Computed values

Crystal  Symmetry  Functional  Result
Eu2PdAuIn4  #38  r²SCAN  field gradient Vzz (Au) -8.39 ×10²¹ V/m²; field gradient's asymmetry (Au) 0.27
Na4UPu3S8  #166  r²SCAN  mean Bader charge (Na) 0.87 e; mean Bader charge (U) 1.99 e; mean Bader charge (Pu) 1.78 e; mean Bader charge (S) -1.35 e